## vacant O site with hydrogen introduced, located close to where amorphous Al2O3 meets the (001) face of bixbyite In2O3, in bixbyite In2O3, 2.4 Å from interface 1
r²SCAN results
remark: one site in one model; the passivant doesn't stay bonded at the defect; its depth differs with its charge; the same calculation in HSE06 missed its lab check
ε(+3/+1) relative to the valence band maximum of bixbyite In2O3: 1.64 eV